With r2SCAN+rVV10, we obtain for Hg at the In position (Hg_In) in wolframite-type VInO4 [P2/c, No. 13] (1 in 4) a net spin moment of the cell of 0.991 μB and a largest spin moment on one atom of 0.155 μB.